Computed values

HSE gives GeSb<sub>4</sub>Te<sub>4</sub> [P-3m1] a calculated HOMO-LUMO gap of 0.076 eV.
rigid-ion Morse (force field) predicts that Ba2SrCaSn4O12 [I4/mmm] has a bulk modulus B of 155 GPa.
GGA-PBEsol gives ordered Hg<sub>0.25</sub>Zn<sub>0.75</sub>S<sub>0.5</sub>Se<sub>0.5</sub> [Amm2] a volume of 22 Å³/atom.
GGA-PBEsol predicts that Pd substituting for Rh (Pd<sub>Rh</sub>) in Cd<sub>2</sub>Rh [P4/mmm] (doped with 12.5% palladium and biaxially strained by -0.8% in the (001) plane) has a density of states within about 0.4 eV of the Fermi energy of 0.351 states/eV per atom.